TiO2 in the rutile structure with Al on 2 of the Ti sites and 1 O site left vacant in 8 formula units (lowest arrangement found, (101) film at -2% biaxial strain, space group P1, the ideal rutile cell's axes, single domain at 0 K and fixed strain) was studied in DFT-LDA (remark: the same calculation in r2SCAN+rVV10 missed its lab check; undoped rutile TiO2 comes out much too soft), where its isotropic average of the static dielectric tensor equals 42.2, its zero-frequency dielectric constant for E ⊥ film plane equals 57.0, its ε_s along a equals 34.2, its static ε_r along b equals 33.2 and its static dielectric constant along c equals 59.3. Within r²SCAN-D4//ωB97X-D3(BJ), dissociative electron attachment to gas-phase SO2 yielding O⁻ and SO (remark: not checked against measurements) is found to have a thermochemical onset at 0 K of 3.93 eV. The (113) surface of NiSi2 (fluorite structure, unreconstructed, terrace ending in a whole Si-Ni-Si layer, vicinal to (111), lowest-energy edge termination in PBEsol at midway chemical potentials, whose least coordinated atom is Si with 5 neighbours, stoichiometric) was studied in RPBE on rescaled PBEsol geometries (remark: not checked against measurements), where its workfunction equals 4.78 eV. Within RPBE//rev-vdW-DF2, the CH2OH* → HCHO* + H* step on the Si-terminated IrSi(011) slab (axes b < a < c) (remark: not checked against measurements) is found to have a reaction energy with each species adsorbed separately of -0.64 eV. an isolated pair of neutral Ar and Xe atoms (lowest electronic state found, spin-unrestricted) was studied in scalar-relativistic r²SCAN, where its ⟨S^2⟩ at 0.6 Å separation equals 2.01, its ⟨S^2⟩ at 0.7 Å separation equals 2.01, its ⟨S^2⟩ at 0.8 Å separation equals 2.01, its ⟨S^2⟩ at 0.9 Å separation equals 2.00, its ⟨S^2⟩ at 1 Å separation equals 2.00 and its ⟨S^2⟩ at 1.1 Å separation equals 2.01. dissociative electron attachment to gas-phase In(O)H yielding O⁻ and InH was studied in B2GP-PLYP-D3(BJ)//ωB97X-D3(BJ) (remark: not checked against measurements), where its thermochemical onset at 0 K equals 2.06 eV. Within ωB97M-V/C-PCM//B3LYP-D4 with no outer waters and a literature proton hydration energy, the aqueous half-reaction [AsO(OH)3] + 2 e⁻ ⇌ [AsO2(OH)]²⁻ + H2O (remark: the same calculation in ωB97M-V/SMD missed its lab check) is found to have a standard reduction potential on the SHE scale of -0.54 V. Within r²SCAN+rVV10, a single H2O molecule interacting with a perfect freestanding hexagonal SiO2 bilayer (at the transition state for passing through) is found to have a maximum guest harmonic frequency in the rigid-sheet approximation of 3860 1/cm, a wavenumber of the guest's 2nd highest vibration in the harmonic approximation (sheet immobilised) of 3783 1/cm, a 3rd highest guest harmonic frequency in the rigid-membrane approximation of 1602 1/cm, a 4th highest harmonic wavenumber of the guest species (membrane atoms fixed) of 474 1/cm, a 5th highest harmonic wavenumber of the guest species (membrane atoms fixed) of 426 1/cm and a 6th highest harmonic wavenumber of the guest species (membrane atoms fixed) of 412 1/cm. A self-supporting film (orientation (110), thickness 1.72 nm) of PtAl (space group P213) (30 atomic layers, both faces Al-terminated and cut 0.65 Å above the next Al/Pt layer, 300 K, current along [1-10]) was studied in PBEsol on rescaled r²SCAN geometries (remark: not checked against measurements), where its ballistic conductance per width G/W at -0.2 eV relative to the Fermi level equals 7.20 G₀/nm, its ballistic conductance per width G/W at -0.1 eV relative to the Fermi level equals 7.75 G₀/nm, its ballistic conductance per width G/W at +0.1 eV relative to the Fermi level equals 8.13 G₀/nm and its ballistic conductance per width G/W at +0.2 eV relative to the Fermi level equals 7.34 G₀/nm. The point defect H_i in IGZO (space group P2/m) (with its cations ordered, in the lowest form on its migration path) was studied in r2SCAN meta-GGA (remark: a rival form or path lies close; not checked against measurements), where its minimum eigenvalue of the elastic dipole tensor P(q = +1), electron chemical potential at the VBM (positive for a defect that expands the host) equals 1.9 eV, its middle principal elastic dipole moment at charge +1, Fermi level at VBM (sign convention: positive expands the crystal) equals 4.9 eV and its largest principal value of the elastic dipole tensor in charge state +1 with the Fermi level at the VBM (positive for lattice expansion) equals 10.5 eV. Within rev-vdW-DF2, MoF5_ads + SiH3_ads → MoF4_ads + SiH3F_ads over Mo(110) (remark: this method missed its lab check; the path may rise further; only an estimate, as no saddle converged) is found to have an activation barrier with respect to the separately adsorbed reactants of 0.36 eV. Within r²SCAN-D4//ωB97X-D3(BJ), the gas-phase dissociative electron attachment e⁻ + SbCl2(NHMe) → SbCl(NHMe) + Cl⁻ (remark: not checked against measurements) is found to have a thermochemical onset at 0 K of -0.06 eV.